DFT results

formula, symmetry, system, method, remark, result
NbCr3C4, "Pm-3m, No. 221", -1% equibiaxial strain in (001), SCAN+rVV10, doubtful, "energy relative to the unstrained cell 3.325 meV/atom; mean in-plane stress, positive in tension -5.874 GPa"
Zr6AlGaP, "P-6, No. 174", -, HSEsol, -, computed band gap 0.0 eV
C4Cl3CoO4Ge, "R3, No. 146", -, rev-vdW-DF2, -, computed band gap 2.7 eV
C4Cl2F6Te, C2/c, -, SevenNet-0+D3(BJ) (machine-learned potential), -, volume 17 Å³ per atom
ordered CaTe0.8Se0.2, "C2/m, No. 12", -, GW (G₀W₀@r2SCAN), -, computed band gap 3.2 eV
ZnSiSbP, "I212121, No. 24", -, vdW-DF3-opt2, -, hole mass (harmonic mean over directions) 0.151 m_e
ordered Na0.5Li0.5ScS2, "P3m1, No. 156", -3% equibiaxial strain in (0001), hybrid DFT (HSE06), -, volume 18 Å³ per atom
Zr3Ga3Al2, "Pmmm, No. 47", -, hybrid DFT (HSE06), -, density of states within about 0.2 eV of the Fermi level 0.385 states/eV per atom; shear modulus (Hill average) 74.89 GPa; Young's modulus (Hill average) 182.0 GPa; Poisson's ratio (Hill average) 0.215; longitudinal speed of sound in a polycrystal 5.798 km/s; transverse speed of sound in a polycrystal 3.493 km/s
ordered In0.5Al0.5P0.5As0.5, "I41md, No. 109", -, MS-PBEl, -, density of states within about 0.2 eV of the Fermi level 0.319 states/eV per atom
TaMn2Ga, "Fm-3m, No. 225", -, r2SCAN+rVV10, -, formation energy -0.2 eV per atom
W3Ni, Pm-3n, -, AM05, doubtful: it includes the strain energy of another functional's geometry, formation energy 0.1 eV per atom
Ba4Zn2PNAs2, "Pm, No. 6", -1.5% biaxial (001) strain at constant perpendicular cell length, GW (G₀W₀@HSE06), "doubtful: the step to a band edge, which was taken from another method's bands, may not hold here", computed band gap 1.2 eV